With detailed balance with unit sticking on rev-vdW-DF2, we obtain for Rh(100) with adsorbed CH4 (remark: this method missed its lab check on binding energies) a log10 of the desorption rate constant in s⁻¹ at 200 °C of 11.0, a log10 of the desorption rate constant in s⁻¹ at 300 °C of 11.2 and a log10 of the desorption rate constant in s⁻¹ at 400 °C of 11.2. With detailed balance with unit sticking on rev-vdW-DF2, we obtain for Al(N(CH3)2)I2 adsorbed on Al/Cu-terminated θ-CuAl2(101) (remark: this method missed its lab check on binding energies) a log10 of the desorption rate constant in s⁻¹ at 200 °C of -5.3, a log10 of the desorption rate constant in s⁻¹ at 300 °C of -1.2 and a log10 of the desorption rate constant in s⁻¹ at 400 °C of 1.7.